## Sr2ZnO2I2, Cl atom occupying an O lattice site (Cl_O) in a sheet, 1/8 substitution
DFT-r2SCAN results
remark: doubtful
work function Φ: 3.1 eV

## iron silicide (FeSi2), film with its surfaces parallel to the (110) planes, ~8 Å thick, outermost Fe replaced by Mn
GAM results
remark: doubtful
work function Φ: 4.1 eV

## Fe-Rh-Ga compound FeRh5Ga4 in P4/mmm, (110) slab, 8.4 Å thick film
HSEsol results
work function Φ: 4.9 eV

## Hf2Zr2N3 in C2/m, (001) surface, 10.8 Å film
DFT-r2SCAN results
work function Φ: 3.5 eV

## YPo in Fm-3m, (001) surface, 12.5 Å film
DFT-PBEsol results
work function Φ: 3.4 eV

## Ti-Cr compound Ti7Cr6 in R-3m, (10-11) slab, 12.3 Å thick film
DFT-PBEsol results
work function Φ: 3.9 eV

## C40 CrSi2 (0001), 6.3 Å thick film
rSCAN results
work function Φ: 4.3 eV
measured: CrSi2 (C40, P6222): work function 3.9 eV

## Ag-Cu-Al compound AgCu4Al3 in P3m1, (11-20) slab, 4.1 Å thick film
DFT-HSE06 results
work function Φ: 4.4 eV

## ScPtIn2 in Cmcm, (001) surface, 3.8 Å film
DFT-r2SCAN results
work function Φ: 4.0 eV

## Au-Ag-Zn compound AuAg4Zn4 in I4/mmm, (110) slab, 18.6 Å thick film
DFT-PBEsol results
work function Φ: 4.5 eV

## HfSnSe2Te2 (100) in C2/m, 12.4 Å thick film
DFT-r2SCAN results
work function Φ: 5.6 eV

## Sr-La-In compound SrLa5In6 in Immm, (100) slab, 8.3 Å thick film
N12 results
work function Φ: 3.0 eV

## Pd-Al compound Pd2Al in Pnma, (001) slab, 15.6 Å thick film
DFT (LDA) results
work function Φ: 4.8 eV

## Ag3SiTe4 (110) in Pmn21, 11.3 Å thick film
r2SCAN+SOC results
work function Φ: 5.2 eV

## Ta-Pt-Ni compound Ta2Pt4Ni3, film with its surfaces parallel to the (001) planes, ~8 Å thick, indexed on the ordered crystal's axes, outermost Ni replaced by Pd
DFT-PBEsol results
work function Φ: 4.8 eV

## Mg-Co compound Mg4Co in C2/c, (001) slab, 15.6 Å thick film
rMS-RPBEl results
remark: doubtful
work function Φ: 3.2 eV

## In5P4As in R-3m, (11-20) surface, 7.7 Å film
DFT (LDA) results
work function Φ: 5.0 eV

## Fe-Co-Ni compound FeCo3Ni3 in P63/m, (10-10) slab, 11.3 Å thick film
DFT-PBEsol results
work function Φ: 4.6 eV

## strontium arsenide (Sr2As) in I4/mmm, (100) slab, 9.5 Å thick film
DFT-HSE06 results
remark: doubtful
work function Φ: 2.2 eV

## indium tin antimonide (InSnSb) in P63mc, (11-20) slab, 8.5 Å thick film
HISS results
work function Φ: 4.2 eV

## NbSiSb (101) in P4/nmm, 9.9 Å thick film
DFT-HSE06 results
work function Φ: 4.8 eV

## lanthanum scandium nickel silicide (LaScNi2Si2) in P-3m1, (11-20) slab, 8.2 Å thick film
r2SCAN+rVV10 results
work function Φ: 3.9 eV

## ordered Ta0.5Nb0.5Au (010) in Cmm2, 6.3 Å thick film
DFT-PBEsol results
work function Φ: 4.6 eV

## Zr4Sb2AsP (11-20) in P-3m1, 3.8 Å thick film
SOGGA results
work function Φ: 4.6 eV